When the (120) surface of W2Mo2C3 (Pmn21) is calculated with r2SCAN, the work function φ is 4.11 eV.
We ran r2SCAN on tetragonal Sc2CO (001) (I4_1/amd) and found that its work function φ is 3.22 eV.
When L10 CoPt (201) is calculated with r2SCAN, the work function φ is 4.79 eV.
We ran r2SCAN on orthorhombic ZrIrSi (112) (Pnma) and found that its work function φ is 4.23 eV.
When the (111) surface of L12 MnNi3 (Pm-3m) is calculated with r2SCAN, the work function φ is 4.67 eV.
When rhombohedral ScHgB (0001) (R-3m) is calculated with r2SCAN, the work function φ is 4.14 eV.
When hexagonal ZrOsB (10-10) (P-62m) is calculated with r2SCAN, the work function φ is 3.61 eV.
When the (114) surface of Mg3Rh2Cu2CdSb4 (P-4m2) is calculated with r2SCAN+rVV10, the work function φ is 4.34 eV.
We ran r2SCAN on tetragonal Ca2Sc2InO2 (001) (I4/mmm) and found that its work function φ is 2.96 eV.
When hexagonal Ba2P (0001) (P6_3/mmc) is calculated with r2SCAN+rVV10, the work function φ is 3.01 eV.
When tetragonal TiFeNi4Al2 (112) (P4/mmm) is calculated with r2SCAN, the work function φ is 4.55 eV.
When tetragonal Ti5CuAl4 (130) (P4/m) is calculated with r2SCAN, the work function φ is 3.94 eV.
We ran r2SCAN on tetragonal Ni2Pt7 (105) (I4/mmm) and found that its work function φ is 5.18 eV.
We ran r2SCAN on orthorhombic Tb3Ni4P4 (107) (Immm) (spin polarisation off) and found that its work function φ is 3.94 eV.
We ran r2SCAN on tetragonal IrCu17P9 (100) (I-4m2) and found that its work function φ is 4.70 eV.
We ran r2SCAN on tetragonal TiSi2 (118) (I4_1/amd) and found that its work function φ is 4.41 eV. As measured, TiSi2 (Fddd) has a work function of 4.1 eV.
We ran r2SCAN+rVV10 on the (0001) surface of Cs2Ti3Bi4Se (R-3m) and found that its work function φ is 1.43 eV.
We ran r2SCAN on the (001) surface of YFeSi (P4/nmm) and found that its work function φ is 2.83 eV.
We ran r2SCAN on orthorhombic FeNiSn (001) (Cmcm) and found that its work function φ is 4.08 eV.
When hexagonal Hf5CuSn3 (0001) (P6_3/mcm) is calculated with r2SCAN, the work function φ is 3.56 eV.
We ran PBEsol on trigonal Ta7WSi16 (10-10) (P3_121) and found that its work function φ is 4.09 eV.
We ran r2SCAN on rhombohedral Ba13Au14Bi14 (0001) (R-3m) and found that its work function φ is 5.24 eV.
We ran r2SCAN on tetragonal CaRh2Ga2 (105) (I4/mmm) and found that its work function φ is 3.75 eV.
We ran r2SCAN on orthorhombic TaNbAuN (011) (Cmcm) and found that its work function φ is 3.74 eV.
We ran r2SCAN on cubic Ir2FeGa (110) (Fm-3m) and found that its work function φ is 5.02 eV.
We ran r2SCAN+rVV10 on C54 TiGe2 (311) and found that its work function φ is 4.37 eV.
When orthorhombic Ti2VO5 (023) (Cmcm) is calculated with r2SCAN, the work function φ is 3.60 eV.
When cubic NiZnAs (110) (F-43m) (spin polarisation off) is calculated with r2SCAN, the work function φ is 4.76 eV.
When rock-salt HfN (100) (Fm-3m) is calculated with r2SCAN+rVV10, the work function φ is 2.23 eV. As measured, HfN (Fm-3m) has a work function of 3.7 eV.
We ran r2SCAN on cubic Ni2CuSi (331) (Fm-3m) (spin polarisation off) and found that its work function φ is 4.71 eV.
When hexagonal Mg2PtIn (10-13) (P6_3/mmc) is calculated with r2SCAN, the work function φ is 3.93 eV.
We ran r2SCAN on cubic NiPt7 (100) (P-43m) and found that its work function φ is 5.63 eV.